Calculated properties

Ba2RhIrZn6 (No. 166) was studied in DFT-r2SCAN, where its interband ε2 averaged over 800–2500 nm equals 21. NiPtCu (P4/nmm) was studied in DFT-r2SCAN, where its interband ε2 averaged over 800–2500 nm equals 54. YMg2AgAu4 (No. 166) was studied in DFT-r2SCAN, where its interband ε2 averaged over 800–2500 nm equals 42. Within DFT-r2SCAN, Ca4In3Ge4 (No. 12) is found to have an interband ε2 averaged over 800–2500 nm of 27. LiPaIr (No. 129) was studied in DFT-r2SCAN, where its interband ε2 averaged over 800–2500 nm equals 20. Hf3Rh4Ge2Si2 (Immm) was studied in DFT-r2SCAN, where its interband ε2 averaged over 800–2500 nm equals 23. Mg2Pd8Zn (No. 123) was studied in DFT-r2SCAN, where its interband ε2 averaged over 800–2500 nm equals 48. Within DFT-r2SCAN, SnTaSe2 (No. 5) is found to have an interband ε2 averaged over 800–2500 nm of 29.